The initial uptake of HfCl4 after the inhibitor butanethiol (100 Pa; a full layer wherever it stays) on Cu2O(100) at a bridging OH coverage of 5.6 nm⁻² (a proxy for the native oxide on Cu) versus amorphous SiO2 at a surface OH coverage of 4.1 nm⁻² (at 10 Pa precursor) was studied in transition-state theory on r²SCAN+rVV10 (no better than guessing on published processes) (remark: this method missed its lab check on sticking probabilities; first steps on ideal surfaces, not a film's selectivity; one patch of a glass that a learned potential made; the slab has a lower form; this approach missed its lab check on selectivity; uptake on oxidised Cu may be too low), where its log10 of the uptake rate on oxidised Cu over that on SiO2 (150 °C) equals -43.4, its log10 of the uptake rate on oxidised Cu over that on SiO2 (250 °C) equals -35.9 and its log10 of the uptake rate on oxidised Cu over that on SiO2 (350 °C) equals -30.7.